First-principles data

compound, space group, case, method, remark, result
AgHg2InS4, I-4, -, r2SCAN+rVV10, -, bulk modulus 63 GPa
Cu2BeSiTe4, #82, carriers: holes, DFT-HSE06, -, "hole mass in HSE06, in the lightest direction 0.34 mₑ; hole mass in HSE06, in the heaviest direction 0.41 mₑ; assured density-of-states mass of the holes in HSE06 0.37 mₑ; complexity factor of the holes in HSE06 0.9; assured complexity factor of the holes in HSE06 0.9; least vertical distance from the holes' band to the next, near its edge, in HSE06 0.02 eV"
La3ScO6, #148, -, DFT-HSE06, -, calculated least direct gap 5.67 eV
Mg3Nb6O11, P-3m1, "gap: G0W0, wavelength: 589, thickness: 500", "r2SCAN with spin-orbit coupling, by independent particles and with the shift to G0W0's gap, at long wavelengths", -, long-wave refractive index by independent particles with spin-orbit coupling 2.81; long-wave birefringence by independent particles with spin-orbit coupling 0.189
Ba3Sc2O5Te, #123, -, DFT-r2SCAN, -, volume 19 Å³ per atom
RuGe2, #12, -, DFT-r2SCAN, -, formation energy -0.2 eV per atom
SrCu2Ga3, #191, -, DFT-r2SCAN, -, magnetic moment 0.0 μB per atom
SrNb8O14, #55, Li_i center, a hydrogen-like model (on r2SCAN's band mass), a hydrogen-like estimate, "defect's donor level, below the conduction-band bottom 0.03 eV; defect's deepest level, from the nearer band edge 0.03 eV"